Relaxed structures from a DFT study of interstitial Si in Al8SbAs7 (F-43m)

They can include metastable forms and reference structures, such as a clean host or a free molecule. Learned potentials proposed many of the starting structures, and made any amorphous part.

A periodic cell (Al64As56Sb8Si), relaxed in r2SCAN with forces of up to 0.16 eV/Å left:
129
Lattice="-11.485 0 11.485 0 11.485 11.485 -11.485 11.485 0" pbc="T T T"
As -8.621 8.61 0.008
Sb -11.504 11.478 0.026
As -2.914 0.025 2.917
As -0.012 2.876 2.88
As -11.464 8.596 2.897
As -5.755 8.609 2.857
Al -4.315 4.293 4.284
Al -7.195 7.165 4.278
Al -10.092 10.073 4.28
Al -12.935 12.939 4.331
As -8.723 8.578 5.64
As -5.763 5.706 5.689
Sb -0.004 5.749 5.746
As -11.503 11.493 5.74
As -8.624 14.361 5.746
As -2.886 2.887 5.755
Sb -11.466 5.71 5.772
As -14.328 8.593 5.791
Sb -17.233 11.502 5.79
Al -7.4 10.046 7.018
Al -4.325 7.165 7.055
Al -7.173 4.3 7.168
Al -12.9 10.054 7.198
Al -10.084 12.939 7.164
Al -13.001 15.765 7.244
Al -9.985 7.22 7.253
Al -15.729 12.994 7.27
As -5.927 8.607 8.224
As -11.467 2.853 8.627
As -14.341 5.735 8.63
As -8.578 5.736 8.622
As -2.911 5.796 8.601
As -17.218 8.606 8.631
As -11.472 8.608 8.627
As -0.033 8.612 8.643
As -20.104 11.494 8.645
As -14.349 11.479 8.63
As -8.64 11.495 8.572
As -5.744 14.345 8.616
As -17.23 14.374 8.64
As -11.502 14.374 8.609
As -8.624 17.209 8.635
Al -4.621 10.214 9.526
Al -7.172 7.306 9.927
Al -10.037 4.319 10.044
Al -9.968 9.99 9.992
Al -7.213 12.934 10.015
Al -12.969 12.981 9.998
Al -15.721 15.756 10.002
Al -12.901 7.17 10.063
Al -15.792 10.054 10.063
Al -18.657 12.929 10.071
Al -10.063 15.782 10.066
Al -12.926 18.638 10.076
Si -4.971 8.89 11.406
As -5.733 11.585 11.449
As -14.333 2.886 11.49
As -8.6 2.899 11.49
As -11.457 5.747 11.486
Sb -5.688 5.818 11.497
As -14.349 8.609 11.48
As -8.573 8.609 11.472
As -17.227 11.486 11.49
Sb -11.465 11.483 11.483
As -8.633 14.334 11.479
As -14.35 14.36 11.49
As -11.491 17.202 11.496
Sb -5.744 17.218 11.487
As -14.155 19.864 11.851
Al -12.894 4.324 12.913
Al -10.02 7.184 12.905
Al -6.978 9.911 12.877
Al -18.668 10.06 12.914
Al -15.795 12.926 12.912
Al -4.29 12.95 12.905
Al -12.892 15.752 12.943
Al -10.06 18.652 12.912
Al -15.729 7.232 12.974
Al -12.964 9.988 12.971
Al -9.939 12.917 13.008
Al -21.482 13.004 12.972
Al -7.242 15.711 12.965
Al -18.717 15.793 12.973
Al -12.948 21.524 13.111
Al -15.701 18.616 13.263
As -14.35 5.731 14.345
As -11.45 8.618 14.34
As -8.519 11.393 14.315
As -20.114 11.492 14.341
As -14.348 11.491 14.34
As -5.744 14.339 14.347
As -17.225 14.386 14.33
As -8.626 17.207 14.338
As -11.452 14.311 14.364
As -20.091 17.25 14.383
As -14.3 17.081 14.496
As -17.243 20.031 14.579
Al -12.954 7.235 15.698
Al -15.739 9.998 15.705
Al -7.236 12.941 15.717
Al -18.741 13.02 15.692
Al -21.48 15.742 15.735
Al -9.98 15.71 15.743
Al -10.005 10.05 15.777
Al -12.898 12.893 15.796
Al -12.955 18.7 15.774
Al -15.726 21.472 15.827
Al -15.804 15.726 15.867
Al -18.691 18.619 15.939
As -14.339 8.615 17.18
Sb -17.241 11.527 17.172
As -11.451 11.466 17.213
As -14.333 14.318 17.244
As -8.597 14.329 17.231
As -17.219 17.177 17.29
As -20.127 20.099 17.291
Al -12.891 10.03 18.616
Al -10.044 12.906 18.661
Al -15.74 12.979 18.703
Al -12.974 15.711 18.742
Al -18.673 15.775 18.686
Al -15.789 18.644 18.687
Al -21.501 18.715 18.763
Al -18.724 21.479 18.758
As -14.306 11.496 20.025
Al -12.979 12.976 21.49
Al -15.732 15.729 21.478
Al -18.726 18.715 21.483
Al -21.49 21.477 21.494

A periodic cell (Al64As56Sb8Si, charge +1, atomic moments summing to 0.4 μB), relaxed in r2SCAN:
129
Lattice="-11.485 0 11.485 0 11.485 11.485 -11.485 11.485 0" pbc="T T T"
As -2.868 2.891 0.025
Sb -5.722 5.75 0.027
As -8.608 8.617 0.007
As -8.61 5.748 2.861
As -2.845 5.738 2.903
As -11.473 8.606 2.865
As -5.751 8.645 2.897
As -8.608 11.48 2.878
As -11.496 14.316 2.877
Al -4.353 4.174 4.339
Al -7.184 7.178 4.3
Al -10.037 10.035 4.305
Al -12.896 12.817 4.293
Si -2.68 5.764 5.529
As -8.602 2.885 5.743
Sb -11.479 5.745 5.742
As -5.759 5.738 5.736
As -14.351 8.611 5.746
As -8.603 8.604 5.739
As -11.459 11.447 5.749
As -14.366 14.162 5.747
As -8.626 14.376 5.75
Sb -5.769 11.529 5.76
Al -4.29 7.238 7.126
Al -7.18 4.306 7.189
Al -9.984 7.233 7.239
Al -12.909 10.034 7.18
Al -7.235 9.991 7.233
Al -10.035 12.894 7.163
Al -12.978 15.604 7.233
Al -15.767 12.873 7.283
As -8.605 0.01 8.612
As -11.473 2.881 8.615
As -8.608 5.738 8.62
As -2.849 5.747 8.574
As -14.351 5.752 8.62
As -17.218 8.608 8.62
As -11.484 8.599 8.623
As -5.725 8.623 8.603
As -14.343 11.436 8.646
As -8.604 11.485 8.615
As -17.23 14.339 8.607
As -11.448 14.322 8.622
As -8.623 17.23 8.615
Al -7.222 7.243 9.977
Al -9.986 9.988 9.986
Al -4.302 10.059 10.05
Al -7.165 12.919 10.049
Al -12.985 12.972 9.992
Al -15.736 15.729 9.964
Al -12.902 18.667 10.044
Al -10.045 4.312 10.055
Al -12.913 7.169 10.063
Al -15.798 10.035 10.077
Al -18.656 12.916 10.059
Al -10.047 15.799 10.058
As -8.61 2.872 11.483
As -11.48 5.736 11.495
Sb -5.729 5.743 11.465
As -14.35 8.6 11.504
As -8.595 8.616 11.477
As -2.87 8.6 11.463
Sb -22.964 11.487 11.485
As -17.222 11.487 11.487
Sb -11.47 11.496 11.476
As -5.737 11.48 11.476
As -14.35 14.375 11.469
As -8.606 14.358 11.473
As -11.479 17.232 11.472
Al -12.88 4.288 12.927
Al -10.021 7.168 12.886
Al -18.659 10.067 12.914
Al -7.162 10.052 12.913
Al -15.794 12.942 12.894
Al -4.298 12.896 12.902
Al -12.913 15.806 12.907
Al -10.05 18.661 12.909
Al -15.749 7.277 13.018
Al -12.986 10.027 12.957
Al -21.46 12.967 12.973
Al -9.987 12.991 12.979
Al -18.705 15.734 12.965
Al -7.239 15.736 12.973
Al -15.727 18.716 12.973
Al -12.969 21.454 12.958
As -8.609 5.743 14.346
As -11.403 8.686 14.293
As -14.344 11.533 14.332
As -8.601 11.486 14.344
As -5.756 14.314 14.327
As -11.484 14.371 14.348
As -14.358 22.936 14.331
As -17.214 14.365 14.352
As -14.35 17.223 14.352
As -17.238 20.08 14.352
Al -12.928 7.488 15.708
Al -15.762 10.101 15.706
Al -18.73 13.005 15.724
Al -7.245 12.97 15.74
Al -21.464 15.695 15.677
Al -9.986 15.742 15.73
Al -12.975 18.721 15.73
Al -15.734 21.455 15.726
Al -10.02 10.094 15.808
Al -12.906 12.941 15.793
Al -15.786 15.801 15.794
Al -18.656 18.648 15.8
Sb -11.455 5.752 17.199
As -8.626 8.599 17.22
As -14.347 8.828 17.245
As -11.454 11.528 17.222
As -14.35 14.362 17.225
As -17.216 17.23 17.227
Sb -17.251 22.93 17.216
Al -12.887 10.179 18.697
Al -10.031 12.941 18.664
Al -15.734 13.007 18.731
Al -12.974 15.742 18.724
Al -18.657 15.815 18.654
Al -15.788 18.662 18.661
Al -18.732 21.459 18.732
Al -21.483 18.777 18.77
As -11.507 8.656 20.104
As -14.361 11.531 20.134
As -17.238 14.382 20.106
Al -12.966 13.01 21.497
Al -15.726 15.746 21.483
Al -18.712 18.727 21.487
Al -21.46 21.491 21.482

A periodic cell (Al32As28Sb4Si, charge +1, atomic moments summing to 0.3 μB), relaxed in r2SCAN with forces of up to 0.18 eV/Å left:
65
Lattice="0 11.485 0 -11.485 0 0 0 0 11.485" pbc="T T T"
As -5.685 0.023 0.036
As -8.687 2.906 0.041
As -2.882 2.885 0.013
As -0.043 5.761 0.016
As -2.913 8.606 0.033
As -8.577 8.617 0.071
Al -10.127 1.532 1.533
Al -4.295 1.464 1.473
Al -7.27 4.268 1.524
Al -1.489 4.344 1.456
Al -10.137 7.174 1.478
Al -4.332 7.242 1.508
Al -1.525 9.95 1.544
Al -7.15 10.152 1.498
As -8.685 0.037 2.899
As -2.881 0.014 2.895
As -5.769 2.881 2.889
As -0.086 2.915 2.911
As -8.648 5.771 2.884
As -2.945 5.755 2.875
As -5.791 8.637 2.9
As -0.028 8.618 2.92
Al -7.275 1.514 4.272
Al -1.488 1.456 4.346
Al -10.034 4.261 4.258
Al -4.363 4.326 4.334
Al -7.215 7.186 4.328
Al -1.561 7.232 4.258
Al -4.296 10.008 4.267
Al -10.088 10.069 4.34
Sb -0.07 5.721 5.725
As -8.677 8.602 5.741
As -2.924 8.627 5.742
As -0.044 0.019 5.756
As -8.649 2.887 5.767
As -2.944 2.873 5.762
As -5.79 5.759 5.762
Sb -5.828 11.468 5.776
Al -1.524 10.095 7.143
Al -10.147 1.484 7.168
Al -4.336 1.503 7.247
Al -7.216 4.323 7.191
Al -1.56 4.255 7.242
Al -10.074 7.212 7.211
Al -4.329 7.169 7.177
Al -7.273 9.893 7.278
As -0.202 8.549 8.537
As -2.92 0.032 8.607
As -8.603 0.072 8.609
As -5.799 2.892 8.64
As -0.03 2.917 8.623
As -8.674 5.746 8.603
As -2.924 5.739 8.632
As -5.698 8.625 8.637
Al -9.587 9.335 9.33
Al -7.268 7.263 9.909
Al -1.529 1.534 9.953
Al -4.294 4.255 10.015
Al -10.088 4.341 10.071
Al -1.517 7.146 10.097
Al -4.29 10.069 10.079
Al -7.15 1.492 10.168
Si -9.034 11.159 11.132
Sb -0.077 11.442 11.445
Sb -5.818 5.762 11.471

A periodic cell (Al32As28Sb4Si, charge +1, atomic moments summing to 0.4 μB), relaxed in r2SCAN with forces of up to 0.11 eV/Å left:
65
Lattice="0 11.485 0 -11.485 0 0 0 0 11.485" pbc="T T T"
As -2.835 2.851 0.017
Sb -5.72 5.719 0.034
As -11.466 5.753 0.024
As -8.582 8.598 0.012
As -2.84 8.589 0.003
As -5.685 11.445 0.023
Sb -11.464 11.461 0.001
As -8.583 2.846 0.074
Al -4.265 1.407 1.444
Al -1.403 4.29 1.433
Al -10.023 7.171 1.447
Al -7.141 10.02 1.436
Al -9.992 1.445 1.533
Al -7.196 4.232 1.546
Al -4.215 7.218 1.502
Al -1.466 9.969 1.501
As -5.688 2.843 2.88
As -0.001 2.847 2.871
As -8.588 5.74 2.88
As -2.822 5.723 2.858
As -11.45 8.598 2.877
As -5.71 8.605 2.866
As -8.583 11.431 2.864
As -2.838 11.467 2.878
Al -7.188 1.431 4.209
Al -10 4.247 4.214
Al -1.46 7.22 4.247
Al -1.415 1.405 4.318
Al -4.239 4.28 4.277
Al -7.154 7.186 4.282
Al -10.025 10.021 4.314
Al -4.217 9.974 4.252
As -8.583 2.849 5.663
As -2.857 2.846 5.744
Sb -11.478 5.709 5.745
As -5.609 5.818 5.652
As -8.588 8.578 5.742
As -2.819 8.614 5.741
Sb -5.732 11.442 5.744
As -11.454 11.463 5.729
Al -7.011 4.404 6.974
Al -10.048 1.383 7.176
Al -4.21 1.425 7.217
Al -1.503 4.237 7.237
Al -10.003 7.22 7.216
Al -4.24 7.197 7.188
Al -7.205 9.935 7.239
Al -1.394 10.037 7.174
Si -8.368 3.109 8.474
As -5.673 2.853 8.62
As -0.008 2.857 8.612
As -2.855 5.734 8.623
As -8.576 5.76 8.621
As -11.473 8.589 8.615
As -5.699 8.587 8.623
As -8.576 11.432 8.626
As -2.837 11.445 8.617
Al -1.485 1.458 10.005
Al -4.205 4.252 10.038
Al -7.179 7.233 10.034
Al -9.982 9.948 10.005
Al -7.14 1.351 10.126
Al -10.083 4.282 10.131
Al -1.414 7.158 10.062
Al -4.269 10.019 10.064

A periodic cell (Al64As56Sb8Si, charge -2), relaxed in r2SCAN:
129
Lattice="-11.485 0 11.485 0 11.485 11.485 -11.485 11.485 0" pbc="T T T"
As -8.615 8.603 0.01
As -11.505 8.636 2.882
As -5.744 8.589 2.876
As -14.277 11.464 2.873
As -8.603 11.467 2.874
Si -6.152 3.621 3.621
Al -7.179 7.118 4.296
Al -10.051 10.043 4.322
Al -12.877 12.92 4.312
Al -4.153 4.441 4.438
As -8.604 8.605 5.729
As -2.857 8.604 5.748
Sb -5.739 11.476 5.747
As -5.714 5.819 5.82
As -14.366 8.632 5.755
As -11.464 11.487 5.753
As -14.278 14.354 5.765
As -8.599 14.354 5.761
Al -7.179 4.295 7.117
Al -9.989 7.239 7.235
Al -4.311 7.198 7.197
Al -7.253 9.994 7.243
Al -12.91 10.059 7.179
Al -10.039 12.91 7.198
Al -15.724 12.988 7.206
Al -12.94 15.729 7.251
As -11.505 2.884 8.637
As -5.741 2.876 8.587
As -8.606 5.73 8.601
As -2.857 5.748 8.602
As -14.367 5.753 8.634
As -17.236 8.619 8.62
As -11.481 8.621 8.62
As -5.76 8.576 8.576
As -14.362 11.484 8.609
As -8.589 11.513 8.642
As -5.739 14.346 8.642
As -11.472 14.355 8.619
As -8.611 17.216 8.629
Al -4.275 9.935 9.934
Al -10.049 4.323 10.042
Al -7.254 7.24 9.992
Al -9.975 10.001 9.998
Al -18.648 12.919 10.03
Al -12.975 12.975 9.987
Al -15.731 15.735 9.97
Al -12.904 18.642 10.047
Al -12.909 7.18 10.057
Al -15.791 10.049 10.051
Al -7.136 12.925 10.148
Al -10.08 15.791 10.061
As -5.663 11.296 11.302
As -14.271 2.874 11.462
As -8.603 2.873 11.469
Sb -5.738 5.747 11.475
As -11.464 5.754 11.486
As -14.361 8.606 11.485
As -8.59 8.642 11.509
Sb -22.945 11.471 11.472
As -17.225 11.487 11.483
Sb -11.484 11.489 11.489
As -14.357 14.361 11.483
As -8.657 14.405 11.476
As -11.499 17.236 11.482
Sb -5.747 17.18 11.529
As -14.33 20.083 11.46
Al -4.101 12.678 12.677
Al -12.875 4.312 12.921
Al -10.037 7.198 12.909
Al -18.647 10.034 12.917
Al -7.141 10.146 12.928
Al -15.786 12.915 12.916
Al -12.911 15.797 12.922
Al -10.116 18.699 12.928
Al -15.728 7.206 12.988
Al -12.976 9.988 12.975
Al -21.454 12.97 12.971
Al -9.982 12.987 12.984
Al -18.716 15.739 12.975
Al -15.731 18.737 12.969
Al -12.957 21.463 12.971
Al -7.249 15.717 13.072
As -6.138 13.429 13.43
As -5.735 8.643 14.344
As -8.711 17.301 14.315
As -14.275 5.769 14.353
As -8.599 5.761 14.357
As -11.473 8.617 14.353
As -14.355 11.484 14.363
As -8.662 11.477 14.405
As -22.938 14.354 14.356
As -17.219 14.358 14.356
As -11.489 14.366 14.364
As -14.36 17.233 14.356
Al -12.938 7.252 15.731
Al -15.732 9.972 15.735
Al -18.715 12.975 15.737
Al -7.253 13.071 15.717
Al -21.45 15.737 15.738
Al -9.972 15.745 15.743
Al -12.988 18.734 15.747
Al -15.728 21.507 15.721
Al -10.081 10.057 15.79
Al -12.909 12.925 15.798
Al -15.791 15.802 15.802
Al -18.642 18.687 15.791
As -8.61 8.628 17.218
As -11.498 11.483 17.234
Sb -5.746 11.533 17.179
As -14.361 14.355 17.234
Sb -22.941 17.233 17.235
As -17.226 17.235 17.233
Sb -11.497 17.231 17.233
As -8.713 14.315 17.299
Al -12.9 10.046 18.641
Al -10.117 12.93 18.701
Al -15.733 12.969 18.739
Al -12.989 15.747 18.735
Al -18.644 15.793 18.684
Al -21.443 18.726 18.727
Al -15.795 18.671 18.672
Al -18.698 21.507 18.692
As -14.328 11.459 20.08
As -8.614 11.495 20.086
As -22.963 20.093 20.095
Al -12.955 12.968 21.463
Al -15.729 15.718 21.507
Al -18.7 18.693 21.507
Al -21.444 21.464 21.462

A periodic cell (Al64As56Sb8Si, charge -2), relaxed in r2SCAN:
129
Lattice="-11.485 0 11.485 0 11.485 11.485 -11.485 11.485 0" pbc="T T T"
As -5.739 2.869 2.871
As -0.007 2.873 2.876
As -8.6 5.75 2.862
As -2.873 5.744 2.87
As -11.451 8.631 2.867
As -14.359 11.487 2.88
Al -4.305 4.307 4.308
Al -7.164 7.179 4.31
Al -10.032 10.08 4.307
Al -12.913 12.918 4.311
As -8.599 2.862 5.748
Sb -11.442 5.744 5.744
As -5.734 5.743 5.746
As -14.272 8.646 5.739
As -8.595 8.628 5.74
As -2.878 8.624 5.746
As -11.482 11.487 5.741
As -14.359 14.354 5.746
As -8.663 14.355 5.797
Al -7.165 4.307 7.18
Al -9.964 7.247 7.247
Al -4.307 7.183 7.183
Al -7.219 10.021 7.235
Al -12.877 10.064 7.171
Al -10.082 12.92 7.169
Al -15.733 12.957 7.236
Al -12.975 15.739 7.241
As -11.45 2.867 8.629
As -14.273 5.738 8.646
As -8.595 5.739 8.627
As -2.878 5.746 8.625
As -11.46 8.624 8.626
As -5.735 8.624 8.622
As -0.025 8.624 8.626
As -20.086 11.481 8.607
As -14.343 11.468 8.612
As -8.611 11.505 8.611
As -17.224 14.348 8.616
As -11.492 14.354 8.623
As -17.193 8.674 8.675
As -8.72 17.19 8.674
Al -7.219 7.236 10.017
Al -9.955 9.997 10
Al -7.156 12.943 10.033
Al -12.966 12.969 9.973
Al -15.734 15.726 10.008
Al -10.033 4.307 10.078
Al -12.876 7.168 10.066
Al -15.794 10.062 10.064
Al -4.305 10.067 10.067
Al -18.669 12.919 10.059
Al -10.117 15.812 10.095
Al -12.928 18.671 10.066
As -17.242 11.44 11.44
As -14.357 2.879 11.489
As -11.48 5.738 11.489
As -20.087 8.609 11.484
As -14.343 8.607 11.469
As -8.61 8.606 11.509
Sb -22.949 11.495 11.495
Sb -11.477 11.478 11.481
As -5.752 11.492 11.493
As -14.327 14.338 11.469
As -20.066 14.382 11.509
As -8.616 14.363 11.471
Sb -17.225 17.214 11.521
As -11.516 17.237 11.513
As -14.364 20.104 11.501
Al -15.744 12.788 12.79
Al -12.911 4.309 12.92
Al -10.077 7.163 12.924
Al -7.156 10.031 12.943
Al -18.667 10.061 12.92
Al -4.303 12.915 12.916
Al -12.896 15.786 12.912
Al -10.047 18.667 12.905
Al -15.733 7.235 12.96
Al -12.965 9.967 12.971
Al -21.452 12.993 12.992
Al -9.962 12.965 12.967
Al -7.225 15.737 12.958
Al -15.733 18.711 13.013
Al -12.971 21.485 12.984
Al -18.683 15.737 13.082
As -17.129 14.159 14.157
As -14.325 11.466 14.339
As -11.462 14.341 14.343
As -14.271 17.233 14.329
As -8.655 5.792 14.358
As -17.225 8.615 14.35
As -11.489 8.618 14.355
As -20.066 11.512 14.382
As -8.617 11.467 14.365
As -17.234 20.068 14.391
Al -15.584 15.558 15.554
Al -12.975 7.24 15.739
Al -15.735 10.008 15.726
Al -7.225 12.956 15.736
Al -18.683 13.091 15.74
Al -21.467 15.737 15.738
Al -9.969 15.724 15.724
Al -12.928 18.727 15.735
Al -15.726 21.446 15.743
Al -10.114 10.09 15.815
Al -12.896 12.911 15.788
Al -18.65 18.638 15.896
As -17.644 16.263 16.281
Sb -11.483 5.749 17.233
As -8.716 8.668 17.189
Sb -17.225 11.523 17.211
As -11.514 11.512 17.238
As -14.275 14.33 17.231
Sb -17.231 22.934 17.238
Si -17.636 17.955 17.962
Al -18.658 15.892 18.648
Al -12.926 10.065 18.671
Al -10.045 12.905 18.666
Al -15.732 13.011 18.711
Al -12.929 15.734 18.726
Al -21.48 18.737 18.736
Al -18.735 21.415 18.709
Al -15.63 18.765 18.766
As -14.362 11.499 20.104
As -17.232 14.391 20.07
Al -15.726 15.742 21.45
Al -18.735 18.71 21.418
Al -12.97 12.984 21.484
Al -21.47 21.475 21.475
Sb -17.23 17.238 22.936

A periodic cell (Al64As56Sb8Si, charge -2), relaxed in r2SCAN:
129
Lattice="-11.485 0 11.485 0 11.485 11.485 -11.485 11.485 0" pbc="T T T"
As -2.87 2.872 0.003
Sb -5.742 5.742 0.002
As -2.871 0.01 2.874
As -5.742 2.873 2.88
As -2.866 5.742 2.881
As -8.616 5.752 2.867
As -11.472 8.63 2.875
As -5.763 8.574 2.909
As -11.485 14.354 2.874
Al -4.304 4.32 4.316
Al -7.18 7.153 4.302
Al -10.032 10.074 4.308
Al -12.913 12.922 4.32
Sb -5.751 0.002 5.75
As -5.748 5.737 5.745
Sb -11.482 5.763 5.748
As -8.607 8.618 5.734
Sb -11.485 17.217 5.746
As -2.912 8.514 5.823
As -14.356 8.63 5.762
As -11.481 11.488 5.754
As -14.359 14.351 5.751
As -8.6 14.35 5.756
Al -7.184 4.334 7.15
Al -4.308 7.115 7.221
Al -9.991 7.266 7.239
Al -7.214 10.014 7.21
Al -12.926 10.074 7.206
Al -10.044 12.923 7.188
Al -12.969 15.725 7.25
Al -15.742 12.975 7.256
As -5.776 2.9 8.581
As -8.624 5.747 8.609
As -11.495 8.617 8.625
As -5.739 8.614 8.607
As -0.018 8.615 8.603
As -8.61 11.48 8.619
As -11.474 14.35 8.635
As -5.746 14.351 8.61
As -14.351 17.204 8.634
As -17.186 8.653 8.667
As -14.368 11.492 8.655
Al -18.825 12.97 9.89
Al -10.079 4.329 10.047
Al -12.918 7.136 10.047
Al -7.251 7.262 9.98
Al -10.017 10.014 10.018
Al -4.313 10.063 10.04
Al -12.995 12.989 10.025
Al -15.751 15.752 9.974
Al -12.915 18.659 10.044
Al -7.179 12.923 10.05
Al -10.046 15.807 10.057
Al -15.78 10.129 10.208
As -17.477 11.607 11.26
As -8.648 2.897 11.455
As -11.478 5.73 11.486
Sb -5.757 5.762 11.473
As -14.3 8.549 11.469
As -20.071 8.642 11.515
As -8.621 8.613 11.493
As -2.873 8.621 11.473
Sb -11.532 11.478 11.525
As -5.743 11.491 11.486
As -14.362 14.439 11.466
As -8.618 14.353 11.484
As -11.474 17.248 11.485
Al -16.064 13.117 12.653
Al -12.917 4.32 12.926
Al -10.001 7.11 12.924
Al -18.562 10.117 12.918
Al -7.189 10.063 12.918
Al -4.314 12.926 12.919
Al -12.919 15.836 12.918
Al -10.034 18.68 12.909
Al -15.73 7.247 12.983
Al -21.468 12.982 12.972
Al -10.017 12.983 12.983
Al -18.736 15.746 12.964
Al -7.24 15.739 12.977
Al -15.744 18.736 12.973
Al -12.978 21.483 12.977
Al -12.964 9.938 13.063
As -15.325 11.043 13.323
As -11.394 8.506 14.327
As -20.076 11.495 14.349
As -11.465 14.425 14.349
As -5.756 8.622 14.36
As -8.634 11.481 14.359
As -17.249 14.431 14.358
As -20.074 17.2 14.364
As -14.359 17.255 14.359
Si -13.696 11.08 15.009
Al -12.973 7.259 15.745
Al -15.649 9.95 15.726
Al -18.697 12.987 15.723
Al -7.252 12.977 15.735
Al -21.466 15.727 15.745
Al -9.982 15.768 15.723
Al -12.976 18.745 15.741
Al -15.737 21.484 15.74
Al -10.098 10.048 15.786
Al -15.797 15.834 15.798
Al -18.668 18.658 15.802
Al -12.813 13.044 15.891
As -8.617 8.617 17.218
Sb -17.189 11.475 17.176
As -14.361 14.419 17.241
As -8.627 14.366 17.229
As -17.227 17.251 17.244
As -11.433 11.513 17.285
Al -12.937 10.048 18.613
Al -10.059 12.916 18.658
Al -15.733 12.984 18.689
Al -18.657 15.806 18.665
Al -12.992 15.764 18.727
Al -21.477 18.721 18.721
Al -15.807 18.686 18.69
Al -18.71 21.453 18.734
As -8.684 11.454 20.029
As -14.361 11.484 20.078
As -11.488 14.364 20.088
As -20.088 17.235 20.109
As -14.361 17.232 20.095
Al -12.984 12.977 21.463
Al -15.738 15.738 21.472
Al -18.711 18.748 21.485
Al -21.477 21.456 21.479
Sb -11.484 11.487 22.964

A periodic cell (Al32As28Sb4Si, charge -1, atomic moments summing to 0.4 μB), relaxed in r2SCAN with forces of up to 0.21 eV/Å left:
65
Lattice="0 11.485 0 -11.485 0 0 0 0 11.485" pbc="T T T"
Sb -11.48 0.009 -0.001
As -5.737 0.008 0
As -2.87 2.872 0.011
As -2.868 8.614 0.008
Al -10.14 7.208 1.346
Al -4.307 1.403 1.42
Al -7.179 10.084 1.413
Al -9.981 1.517 1.476
Al -7.221 4.272 1.529
Al -1.448 4.311 1.456
Al -4.254 7.231 1.511
Al -1.493 9.995 1.488
As -8.748 5.793 2.722
As -5.696 2.833 2.849
As -5.747 8.668 2.845
As -8.616 0.009 2.86
As -11.476 2.87 2.868
As -2.894 5.731 2.906
As -0.008 8.624 2.866
As -2.853 11.479 2.854
Al -7.398 7.371 4.143
Al -7.238 1.508 4.243
Al -9.964 4.263 4.242
Al -1.363 1.354 4.294
Al -1.502 7.237 4.257
Al -4.242 10.014 4.25
Al -10.058 10.07 4.299
Al -4.277 4.251 4.388
As -6.659 5.281 4.876
Sb -5.732 0.02 5.736
As -2.764 2.761 5.692
Sb -11.478 5.75 5.737
As -2.846 8.66 5.75
As -11.466 11.443 5.744
As -8.673 2.805 5.772
As -8.649 8.69 5.765
Si -4.923 5.332 6.481
Al -7.195 4.322 7.146
Al -10.091 1.401 7.178
Al -4.209 1.497 7.222
Al -1.513 4.251 7.212
Al -9.997 7.246 7.234
Al -7.234 10.05 7.243
Al -1.418 10.066 7.183
Al -4.189 7.357 7.37
As -8.614 0.038 8.625
As -2.855 0.002 8.626
As -11.479 2.883 8.605
As -5.724 2.865 8.61
As -8.6 5.764 8.601
As -11.481 8.629 8.626
As -2.763 5.776 8.696
As -5.757 8.708 8.672
Al -1.483 1.515 9.996
Al -10.039 4.319 10.041
Al -4.227 4.272 9.986
Al -7.233 7.253 9.995
Al -9.981 10.016 9.983
Al -7.152 1.441 10.061
Al -1.383 7.184 10.107
Al -4.298 10.088 10.087
As -8.585 2.892 11.475
As -0.015 5.72 11.478
Sb -5.74 5.754 11.483
As -8.621 8.639 11.479
